WC predicts that MgCaNF (space group I-4m2) has a directionally averaged hole effective mass (harmonic mean) of 0.858 m_e.
PBE gives NiFe2CrTi4 (space group R3m) a formation energy of -0.29 eV/atom.
PBE predicts that NbTaLi2O6 (space group C2) has a calculated electronic band gap of 3.80 eV.
LAK gives ordered AlP0.25As0.75 (space group Pmm2) (remark: doubtful) a directionally averaged hole effective mass (harmonic mean) of 0.346 m_e.
PBEsol gives Ag10YK (space group P6/mmm) (-1.6% axial strain in the [1-100] direction) a mean density of states in a window of roughly ±0.4 eV centred on EF of 0.410 states/eV per atom, an E_strain of 1.187 meV atom⁻¹ and a σ_uniaxial (tensile > 0) of -1.195 GPa.
PET-MAD-S 1.6 (machine-learned potential) predicts that Cu2NF (space group P-4m2) (ε_biax = -1.6% in the (001) plane) has a volume per atom of 11.2 A^3/atom.
PET-MAD-S 1.6 (machine-learned potential) predicts that Al2GaN3 (space group P3m1) ((0001) in-plane biaxial strain of +1%, no out-of-plane cell relaxation) has an E_strain of 3.204 meV atom⁻¹ and a mean biaxial stress (tension positive) of 4.682 GPa.
PET-OMat-S (machine-learned potential) gives ordered Sc0.5In0.5N (space group R-3m) a volume per atom of 12.3 A^3/atom.
MEAM (force field) predicts that B2 MnNi (-1.5% axial strain in the [111] direction) has an E_strain of 1.953 meV atom⁻¹ and a σ_uniaxial (tensile > 0) of -3.615 GPa.
LDA gives Zn3Cr2Li3 (space group P4mm) ((001) in-plane biaxial strain of +1.5%, no out-of-plane cell relaxation) a net spin moment of 0.96 μ_B/atom.
PBE gives Na2ZnMnO4 (space group P-6m2) (remark: doubtful) a spin polarization ratio near the Fermi energy of 94.64 % and a maximum atom-resolved spin moment of 2.852 μ_B.
rSCAN predicts that Li2Ag4O3 (space group P-3m1) (at 4 GPa) has a mean density of states in a window of roughly ±0.2 eV centred on EF of 0.436 states/eV per atom.
MACE-MPA-0+D3(BJ) (machine-learned potential) gives half-Heusler SnPtZr a G_Hill of 55.53 GPa, a Hill Young's modulus EH of 148.1 GPa, an elastic stiffness c11 of 205.7 GPa, an elastic stiffness c12 of 120.0 GPa, an elastic stiffness c44 of 66.01 GPa and a Hill-averaged Poisson ratio of 0.334.
SevenNet-0 (machine-learned potential) gives TaZrSi4 (space group Pmma) a G_Hill of 51.96 GPa and a Hill Young's modulus EH of 140.2 GPa.
PBE predicts that Li2ScTaS4 (space group P2/m) (-3% uniaxial strain along [010]) has a calculated electronic band gap of 0.00 eV.
MACE-MPA-0 (machine-learned potential) gives Zr3MoN2 (space group Imm2) a G_Hill of 71.58 GPa, a Hill Young's modulus EH of 188.6 GPa, a Hill-averaged Poisson ratio of 0.318, a vL (polycrystal) of 6.095 km/s, a polycrystalline shear wave velocity of 3.151 km/s and a Debye temperature from elastic constants of 423.4 K.
WC predicts that face-centered cubic elemental tantalum has a mean density of states in a window of roughly ±0.2 eV centred on EF of 1.244 states/eV per atom and a mean magnitude of the group velocity on the Fermi surface of 5.511 10⁵ m/s.
HSE06@PBE gives Cd3SSe2 (space group Cm) a calculated Eg (direct) of 1.504 eV.
RPBE predicts that GaYO3 (space group R32) (R32 atomic arrangement with 57% mixed pairs) (remark: doubtful: it includes the strain energy of another functional's geometry) has a formation energy of -2.51 eV/atom.
PBEsol gives w-aluminium nitride ((0001) in-plane biaxial strain of +2%, no out-of-plane cell relaxation) a calculated electronic band gap of 3.67 eV. In the lab, unstrained AlN (2H, P63mc) shows a band gap of 6.2 eV (300 K).
PET-MAD-S 1.6 (machine-learned potential) predicts that InAlTe2 (space group R-3m) (+1.2% uniaxial strain along [11-20]) has a volume per atom of 28.7 A^3/atom.
PBEsol gives PdFe3Li3O8 (space group R-3m) ((0001) in-plane biaxial strain of +1.6%, no out-of-plane cell relaxation) a spin polarization ratio near the Fermi energy of -16.10 %, a maximum atom-resolved spin moment of 3.797 μ_B, an E_strain of 4.548 meV atom⁻¹ and a mean biaxial stress (tension positive) of 4.883 GPa.
AM05 predicts that ZrAg2BaTe4 (space group Cmm2) (-0.5% axial strain in the [010] direction) has a directionally averaged hole effective mass (harmonic mean) of 0.564 m_e.
PBE gives NiFe3P4 (space group Pm) (+3% axial strain in the [100] direction) a calculated electronic band gap of 0.00 eV.
r2SCAN predicts that ordered W0.25Mo0.75S2 (space group P-6m2) (+0.75% axial strain in the [11-20] direction) has a calculated Eg (direct) of 1.645 eV.
PBE gives PtPdNi2Si4 (space group Pm) (+2.4% biaxial strain in the (001) plane) a calculated electronic band gap of 0.00 eV.
MACE-MPA-0 (machine-learned potential) gives R8 Ge (space group R-3) an energy relative to the P63/mmc phase of 132.9 meV atom⁻¹.
LDA predicts that eta2-CuAl has a mean density of states in a window of roughly ±0.2 eV centred on EF of 0.199 states/eV per atom and an energy relative to the P-1 phase of -0.98 meV atom⁻¹.
PBEsol gives ordered Mg0.5Zn0.5Se (space group P3m1) (ε_biax = +0.8% in the (0001) plane) an E_strain of 0.842 meV atom⁻¹ and a mean biaxial stress (tension positive) of 0.762 GPa.
PBEsol gives ZrAl2SrO6 (space group P4/mmm) a directionally averaged hole effective mass (harmonic mean) of 0.781 m_e.
PBE+D4 predicts that CdHgZn3Te5 (space group Cm) (+3% uniaxial strain along [001], other dimensions held) has a directionally averaged hole effective mass (harmonic mean) of 0.096 m_e, an E_strain of 5.206 meV atom⁻¹ and a σ_uniaxial (tensile > 0) of 1.763 GPa.
SevenNet-l3i5 (machine-learned potential) gives CoMoSi4 (space group P4/mmm) an elastic stiffness c11 of 169.3 GPa, an elastic stiffness c12 of 169.9 GPa, an elastic stiffness c13 of 165.0 GPa, an elastic stiffness c33 of 333.1 GPa and an elastic stiffness c44 of 99.67 GPa.